At the r²SCAN+rVV10 level, the neutral Mo$_{\mathrm{Se}}$ defect (site 3 of 3) in trigonal Mo$_{4}$SSe$_{3}$Te$_{4}$ (P3m1) (supercell of 48 atoms) shows a mean outward displacement of first-shell atoms from the defect site of -0.034 angstrom and a maximum host-atom displacement of 0.088 angstrom.

At the PBE+D3(BJ) level, the neutral V$_{\mathrm{S}}$ defect in trigonal HfSSe$_{3}$Ti (P3m1) (supercell of 24 atoms) shows a mean outward displacement of first-shell atoms from the defect site of 0.274 angstrom and a maximum host-atom displacement of 0.282 angstrom.

According to PBEsol, a neutral Al vacancy (3-fold site) in ScAl3C3 (P63/mmc) (42-atom cell) has a mean outward displacement of first-shell atoms from the defect site of 0.004 angstrom and a maximum host-atom displacement of 0.118 angstrom.

At the PBE level, the neutral V$_{\mathrm{W}}$ defect in tetragonal S$_{3}$W (P4/ncc) (supercell of 32 atoms) shows a mean outward displacement of first-shell atoms from the defect site of -0.512 angstrom and a maximum host-atom displacement of 2.733 angstrom.

According to PBEsol, a neutral Au vacancy in LaAuAl3 (I4mm) (25-atom cell) has a mean outward displacement of first-shell atoms from the defect site of -0.223 angstrom and a maximum host-atom displacement of 0.269 angstrom.

According to PBE+D3(BJ), the neutral Ga$_{\mathrm{Te}}$ defect (next to 1 Ga and 2 V) in monoclinic GaTe$_{4}$V (P2/m) (supercell of 24 atoms) has a mean outward displacement of first-shell atoms from the defect site of 0.120 angstrom and a maximum host-atom displacement of 0.360 angstrom.

According to PBEsol, the neutral V$_{\mathrm{Mg}}$ defect (next to 9 Mg and 3 Pb) in rhombohedral Mg$_{5}$Pb (R32) (supercell of 24 atoms) has a mean outward displacement of first-shell atoms from the defect site of -0.026 angstrom and a maximum host-atom displacement of 0.057 angstrom.

According to PBEsol, a neutral Si-on-W antisite in tetragonal WSi2 (I4/mmm) (27-atom cell) has a mean outward displacement of first-shell atoms from the defect site of 0.027 angstrom and a maximum host-atom displacement of 0.043 angstrom.